First-principles data

Q: What does r²SCAN give for Sr6NiIn2 in P-62m?
A: The avg. imaginary dielectric constant from band-to-band transitions (800–2500 nm) is 31.5, the average 700–1350 nm optical absorption per particle volume for a small spherical nanoparticle in water is 6.8 μm² per μm³ and the average 400–700 nm optical absorption per particle volume for a small spherical nanoparticle in water is 35.0 μm² per μm³.

Task: estimate the r2SCANh result for LiAlAs2 in P-42_1m.
Answer: net spin moment 0.00 Bohr magnetons per atom

Task: estimate the r²SCAN result for Hf2V3Si in P6_3/mmc.
Answer: crystallographic density D_x 9.07 g/cc, energy above the convex hull of competing phases 57 meV atom⁻¹, E_coh per atom 5.57 eV per atom and DOS at the Fermi level 0.59 per eV per atom

Task: estimate the r²SCAN result for Cu4Zn5Al in R-3m.
Answer: calculated E_gap 0.00 eV

Task: estimate the r²SCAN result for LiRh2As in Fm-3m.
Answer: cell volume per atom 12.7 Å³/atom

Q: What does r2SCAN+rVV10 give for an IrTe3(102) slab in Pnnm?
A: The specific surface energy is 0.72 J/m^2.

Q: What does r2SCAN+U give for La3WO7 in P2_1/m?
A: The cell volume per atom is 14.9 Å³/atom.

Q: What does r²SCAN give for Mg6GeAsN2 in Fm-3m?
A: The cell volume per atom is 15.1 Å³/atom.